Simulation summary

DFT-r2SCAN run on wolframite-type gallium orthotantalate finished: ρ = 8.22 g/cm^3, energy relative to competing phases = -15 meV atom⁻¹, E_coh per atom = 6.38 eV atom⁻¹